Simulation summary

Formula, Space group, Functional, Computed band gap [eV]
H7Mn4, P-43m, HSE06, 0.0